DFT results

[PET-OMat-S (machine-learned potential)] BaCuGe₃(100) surface (space group I4mm, no. 107), 4.5 Å thick film: surface energy = 0.5 J/m²
[HSE] HfZrB₄(11-20) surface (space group P6/mmm, no. 191), 7.9 Å thick film (remark: doubtful: it includes the strain energy of another functional's geometry): surface energy = 3.9 J/m²
[r²SCAN] RhSnTe(100) surface (space group P2₁/c, no. 14), 11.8 Å thick film: surface energy = 0.7 J/m²
[r²SCAN] Ti3Co5Al2 (space group P4/mmm), (110) surface, 6.2 Å film (remark: doubtful): surface energy = 2.3 J/m²
[PET-OMat-S (machine-learned potential)] Pt₂NiSi₄(10-11) surface (space group R-3m, no. 166), 9.7 Å thick film: surface energy = 0.9 J/m²
[rev-vdW-DF2] TaPd3 (space group Pmmn), (100) surface, 11.3 Å film (remark: doubtful: it includes the strain energy of another functional's geometry): surface energy = 2.1 J/m²
[PET-MAD-S 1.6 (machine-learned potential)] Ba₃Sr₄(101) surface (space group I4/mmm, no. 139), 4.7 Å thick film: surface energy = 0.4 J/m²
[r²SCAN] FePt₂(11-20) surface (space group P6₃/mmc, no. 194), 8.6 Å thick film: surface energy = 1.7 J/m²
[r2SCAN+SOC] Ag (space group Fm-3m), (311) surface, 8.6 Å film (remark: doubtful: it includes the strain energy of another functional's geometry): surface energy = 1.1 J/m² [expt.: Ag (Fm-3m): mean surface energy 1.14 J/m² (crystal-vapor)]
[GAM] CoVS3 (space group P21/m), (100) surface, 17.5 Å film (remark: doubtful: it includes the strain energy of another functional's geometry): surface energy = 0.4 J/m²
[HSE] Ga₂Al₂PSb₃(010) surface (space group Cm, no. 8), 4.2 Å thick film: surface energy = 0.5 J/m²
[r²SCAN] Ti₂TaRu₃(010) surface (space group Cmmm, no. 65), 6.5 Å thick film: surface energy = 2.6 J/m²